Calculated properties

As measured, CaO (Fm-3m) has a longitudinal speed of sound of 8.094 km/s (300 K, isotropic average from elastic moduli), a transverse speed of sound of 4.92 km/s (rock salt, 298 K, Hill average of single-crystal constants, ultrasonic pulse) and a Debye temperature of 654 K (lime, from elastic constants).
Task: estimate the DFT-LDA result for rock salt quicklime.
Answer: v_L 8.29 km/s, transverse speed of sound 4.94 km/s and θ_D 691 K

Q: What does evGW0 give for pyrite-type osmium disulfide (on the r2SCAN structure)?
A: The calculated E_g^dir is 0.79 eV.